## RuVO4 in Cmmm
GGA-PBEsol results
density of states within about 0.2 eV of the Fermi level: 0.600 states/eV per atom

## (110) B2 IrAl surface in Pm-3m, t$_{film}$ = 16.9 Å
GGA-PBEsol results
density of states within about 0.2 eV of the Fermi level: 0.243 states/eV per atom